Computed values

| compound | symmetry | case | theory | remark | result | measured |
|---|---|---|---|---|---|---|
| RhLa5Te4 | P-42m, no. 111 | - | r2SCAN+rVV10 | - | total magnetic moment per atom 0.00 μB/atom | - |
| sinhalite (AlMgBO4) | - | neutral V_O, O-rich | r2SCAN meta-GGA | - | defect formation enthalpy ΔHf 6.94 eV | - |
| perovskite HfSrS3 | Pnma, no. 62 | (010) face | r2SCAN meta-GGA | - | surface energy σ 0.69 J m⁻² | - |
| GeS | P21/m | - | r2SCAN+rVV10 | - | bulk modulus B0 34 GPa | GeS (alpha-SnS type, Pnma): bulk modulus 40.7 GPa |
| Co4Ni3Pt8 | I4/mmm | - | DFT (PBEsol) | - | V/N 13.1 A^3/atom | - |
| Au9Ag4 | Fm-3m, no. 225 | (331) face | r2SCAN meta-GGA | - | workfunction 4.74 eV | - |
| Mo6LiNa3Se8 | P-1, no. 2 | (001) face | r2SCAN meta-GGA | - | E_vac − E_VBM 3.42 eV | - |
| Rh6Na11KF36 | P1, no. 1 | - | HSE06 hybrid DFT | - | theoretical bandgap energy 2.19 eV | - |
| Sc2CdSe4 | Fd-3m, no. 227 | - | r2SCAN meta-GGA | - | V/N 25.6 A^3/atom | - |
| Pb26BaSe27 | Fm-3m, no. 225 | (100) face | r2SCAN meta-GGA | - | E_vac − E_VBM 4.74 eV | - |
| InP6N11 | C2/m, no. 12 | - | r2SCAN meta-GGA | - | optical dielectric constant calculated with r2SCAN 4.60 | - |
| WSiO5 | P4/n, no. 85 | - | r2SCAN+U | - | total magnetic moment per atom 0.00 μB/atom | - |
| Nd3Si6N11 | P-42_1m, no. 113 | - | r2SCAN meta-GGA | - | E_f -1.44 eV atom⁻¹ | - |
| K4BaSrO4 | P-3m1 | - | r2SCAN meta-GGA | - | theoretical bandgap energy 2.43 eV | - |
| Zr3Mg2N5 | P6_3/mmc, no. 194 | - | r2SCAN meta-GGA | - | density 5.63 g/cc; energy relative to the most stable decomposition products 16 meV/atom; energy of cohesion 6.12 eV atom⁻¹; density of states at the Fermi level 0.05 per eV per atom | - |
| ZrTl4S4 | P-1, no. 2 | - | r2SCAN+rVV10 | - | total magnetic moment per atom 0.00 μB/atom | - |
| Cs2MnSe2 | Ibam | - | HSE06 hybrid DFT | - | theoretical bandgap energy 2.22 eV | - |
| wurtzite-derived Mg2SbN3 | - | (100) face | r2SCAN+rVV10 | - | surface energy σ 1.56 J m⁻² | - |
| W11Cu21Se4S40 | P1, no. 1 | - | r2SCAN meta-GGA | - | bulk modulus B0 21 GPa | - |
| WTe2 | P-62c, no. 190 | - | r2SCAN+D4 | - | theoretical bandgap energy 1.16 eV | WTe2 (1T', 6-layer polytype): band gap 0.06 eV (quantum spin Hall monolayer on bilayer graphene/6H-SiC, ARPES) |
| Ti11ZrO24 | Cm, no. 8 | - | r2SCAN meta-GGA | - | E_f -3.35 eV atom⁻¹ | - |
| SnIn4Se2S6 | Cm, no. 8 | - | HSE06 hybrid DFT | - | theoretical bandgap energy 0.84 eV | - |
| KSi2 | P-3m1, no. 164 | - | r2SCAN meta-GGA | - | density 2.08 g/cc; energy of cohesion 3.41 eV atom⁻¹; density of states at the Fermi level 0.304 per eV per atom | - |
| InN | - | Cu_i | r2SCAN meta-GGA | - | binding energy Eb of one inserted Cu atom -2.63 eV; volume occupied by a single inserted Cu atom 12.6 Å³; Δμ_tot of the cell upon incorporation of a single Cu atom 0.00 μB | - |
| K5As4 | I4_1/a, no. 88 | - | r2SCAN+rVV10 | - | V/N 33.3 A^3/atom | - |
| garnet-type Cr2Li3Na3F12 | - | - | a learned potential, on slabs that it relaxed and DFT didn't | - | Wulff-averaged surface energy from slabs optimized by a machine learning interatomic potential without DFT relaxation 0.63 J m⁻²; fractional contribution of the dominant facet family to the Wulff surface area, using MLFF-relaxed rather than DFT-relaxed slabs 99 %; Wulff shape flatness (MLIP-relaxed slabs, no DFT relaxation) 1; Wulff shape elongation (MLIP-relaxed slabs, no DFT relaxation) 1; equilibrium morphology sphericity (slabs optimised by ML potential, not by DFT) 0.91 | - |
| MnTa4Si3 | I4/mcm, no. 140 | (102) face | r2SCAN meta-GGA | - | workfunction 4.24 eV | - |
| MoAl7Ag8F32 | P-1, no. 2 | (001) face | r2SCAN meta-GGA | - | E_vac − E_VBM 4.27 eV | - |
| NiBaO2 | Cmcm, no. 63 | (131) face, spin-restricted | r2SCAN+rVV10 | may be polar | surface energy σ 1.29 J m⁻² | - |
| NiThN2 | I4/mcm | neutral N vacancy | r2SCAN meta-GGA | - | change in total cell magnetization due to one vacancy 0.00 μB | - |
| Mo2Li6Te3Se4 | C2, no. 5 | - | r2SCAN+rVV10 | - | density 4.94 g/cc; energy of cohesion 3.62 eV atom⁻¹ | - |
| La4Si3O12 | I-43d | - | HSE06 hybrid DFT | - | theoretical Eg (direct) 6.44 eV; theoretical fundamental gap including spin–orbit effects 6.40 eV | - |